Formula, System, Functional, Remark, Average distance from I to its nearest neighbors [Å], I displacement from the substitutional site [Å], Average bond length of the replaced host atom before doping [Å]
"2H-MoSe2:I (P63/mmc, [I] = 3.2×10²⁰ cm⁻³, 1% of Se sites)", "bulk layered crystal, periodic array of neutral dopants, at the undoped r2SCAN+rVV10 lattice, site symmetry 3m", r2SCAN+rVV10, not checked against measurements, 2.748, 0.27, 2.530